MgScTiS4 in Imma, F substituting for S (next to 1 Mg, 1 Sc and 2 Ti), 6.25% F; r2SCAN meta-GGA; electronic density of states near the Fermi level (within about 0.4 eV): 0.216 states/eV per atom; degree of spin polarisation around E_F: 87.09 %; total magnetic moment per cell: 5 μB; largest local spin magnetic moment μ_spin: 1.025 μB
K2NbCl6 in P-3m1, (0001) surface, 11.3 Å film; OFR2; workfunction: 3.91 eV
thortveitite-type calcium pyroarsenate in #12, P-on-As substitution (P_As), on 1 of 6 sublattice sites; GGA-PBEsol (remark: doubtful: two programs disagree under PBEsol); substitutional energy: -3.81 eV
RbCl in R3m, Se substituting for Cl (site 2 of 2), 1 in 14; r²SCAN+D4; total magnetic moment per cell: 1 μB; largest local spin magnetic moment μ_spin: 0.817 μB